Calculated properties

Ge:Ga ([Ga] = 10^20.05 cm⁻³) grown at 700 °C
functional: r2SCAN
log10 of the holes per cm³: 20.05
log10 of the solubility per cm³: 20.82

orthorhombic Tm$_{3}$Cu$_{4}$Ge$_{4}$ (#71), (121) slab
functional: r²SCAN
remark: on (121), nearest to Ge and Tm
barrier to splitting adsorbed NH3 in r2SCAN: 1.17 eV
transition-state energy for splitting NH3 in r2SCAN: -0.10 eV

orthorhombic CeIr (#63)
functional: r2SCAN+rVV10
magnetic moment: 0.00 μB/atom

triclinic LuZrF$_{7}$ (#2)
functional: r²SCAN
formation energy: -4.17 eV/atom

tetragonal BaCoS2 (P4/nmm)
functional: r2SCAN+rVV10
density: 4.89 g/cm³
cohesive energy: 4.76 eV/atom

orthorhombic SrCoN (#63)
functional: r2SCAN+rVV10
largest atomic moment: 1.40 μB
magnetisation: 0.00 T
lead of parallel spins over the best other order: -181 meV per magnetic atom

GdPt3Ge (P4mm)
functional: r²SCAN
volume: 18.8 Å³/atom

Sr2Rh5B4 (Fmmm), (021) surface
functional: r²SCAN
surface energy: 1.67 J/m2

trigonal BaAlGeH (#156)
functional: r2SCAN+rVV10
formation energy: -0.66 eV/atom

monoclinic Cu$_{3}$I$_{2}$Cl (#12)
functional: r2SCAN+rVV10
volume: 24.4 Å³/atom

monoclinic AuAs$_{4}$ (#14), (100) slab
functional: learned potential, on a structure that it relaxed and DFT didn't
adsorption energy of O by a learned potential, which relaxed the structure: 1.64 eV
adsorption energy of OOH by a learned potential, which relaxed the structure: 4.15 eV
adsorption energy of O less that of OOH by a learned potential, which relaxed the structure: -2.52 eV

orthorhombic TmAgSe$_{2}$ (#19), U: 5, valence: 3
functional: r2SCAN+U, with Tm³⁺ and U = 5 eV
position of the highest filled 4f level by r2SCAN+U: -5.6 eV